First-principles data

formula & symmetry & system & theory & electron affinity [eV] & observed \\
\hline
ordered Hg$_{0.4}$Zn$_{0.6}$S$_{0.8}$Se$_{0.2}$ & R3m & (11-20) surface, 4.0 Å film & hybrid DFT (HSE06) & 3.52 & - \\
BN & P-6m2 & sheet, 3 layers & DFT-LDA & 1.76 & BN (cubic, F-43m): electron affinity = -0.3 eV \\
bismuth niobium telluride BiNbTe₄ & Pmn2₁ & (100) slab, slab thickness = 7.6 Å & DFT (PBE) & 4.33 & - \\
ZrO2 & P42/nmc & (100) surface, 7.2 Å film & HSEsol & 1.93 & ZrO2 (phase not stated): electron affinity = 2.07 eV \\
PbSO3 & P21/m & (010) surface, 8.0 Å film & DFT (PBEsol) & 3.46 & - \\
HfSiO$_{4}$ & F-43m & (110) surface, 11.7 Å film & hybrid DFT (HSE06) & 4.48 & - \\
zinc-blende SiGe & F-43m & (110) surface, 9.8 Å film, hydrogen-capped & HSEsol & 3.28 & - \\
rutile-type SiO$_{2}$ & - & (100) surface, 8.4 Å film & DFT (PBEsol) & 4.09 & SiO2 (amorphous): electron affinity = 0.9 eV (300 K, approximate) \\